First-principles data

Within r2SCAN, YbGaAl (P63/mmc) is found to have an interband ε2 (0.5 eV) of 79, an interband ε2 (0.75 eV) of 73, an interband ε2 (1 eV) of 38, an interband ε2 (1.25 eV) of 16, an interband ε2 (1.5 eV) of 9.1 and an interband ε2 (2 eV) of 22. HfPt<sub>2</sub>Ge (Cmcm) was studied in r2SCAN, where its interband ε2 (0.5 eV) equals 16, its interband ε2 (0.75 eV) equals 15, its interband ε2 (1 eV) equals 13, its interband ε2 (1.25 eV) equals 11, its interband ε2 (1.5 eV) equals 15 and its interband ε2 (2 eV) equals 20. Within r2SCAN, SnZn<sub>2</sub>Ti<sub>5</sub> (I4/mmm) is found to have a states at the Fermi level per eV per atom of its element (Ti 3d) of 0.85, a states at the Fermi level per eV per atom of its element (Zn 3d) of 0.015, a states at the Fermi level per eV per atom of its element (Sn 5s) of 0.009 and a states at the Fermi level per eV per atom of its element (Sn 5p) of 0.18. PrNiB4 (I4/mmm) was studied in r2SCAN, where its mean Bader basin volume (Pr) equals 17.0 Å³, its mean Bader basin volume (Ni) equals 11.6 Å³ and its mean Bader basin volume (B) equals 8.9 Å³. Within r2SCAN shifted to the HSE06 gap, IrLiK<sub>2</sub>F<sub>6</sub> (Fm-3m) is found to have an onset of direct absorption at 10 per μm of 8.74 eV, a direct absorption at 589 nm of 0.00 per μm and an efficiency of an ideal solar cell 0.5 μm thick by direct absorption of 0.0 %. Y2AuAl2 (C2/m) was studied in r2SCAN, where its energy of formation equals -0.71 eV per atom. The 121Sb Mössbauer spectrum of SbTe2Se6 (C2/m) was studied in r2SCAN+rVV10, where its isomer shift against InSb (Sb) equals -4.40 mm/s, its quadrupole coupling (Sb) equals -0.92 mm/s, its field gradient Vzz (Sb) equals 2.10 ×10²¹ V/m² and its field gradient's asymmetry (Sb) equals 0.72. ordered BaTe<sub>0.25</sub>Se<sub>0.5</sub>S<sub>0.25</sub> (Imma) was studied in HSE06, where its computed band gap equals 2.57 eV. Within r2SCAN, RhNi<sub>7</sub> (Fm-3m) is found to have a states at the Fermi level per eV per atom of its element (Ni 3d) of 1.14 and a states at the Fermi level per eV per atom of its element (Rh 4d) of 0.93. PuTh<sub>2</sub>N<sub>5</sub> (C2/c) was studied in r2SCAN, where its distance to the next valence band of its spin equals 0.10 eV. Within r2SCAN+rVV10, Ag<sub>2</sub>CaTe<sub>2</sub> (P-3m1) is found to have a field gradient Vzz (Ag) of -1.42 ×10²¹ V/m², a field gradient's asymmetry (Ag) of 0.00, a field gradient Vzz (Ca) of 0.24 ×10²¹ V/m², a field gradient's asymmetry (Ca) of 0.00, a quadrupole coupling size (Ca) of 0.241 MHz and a highest NQR line (Ca) of 0.052 MHz. ordered AgAlTe<sub>0.5</sub>Se<sub>1.5</sub> (C2) was studied in GW (G0W0@r2SCAN), where its computed band gap equals 2.49 eV.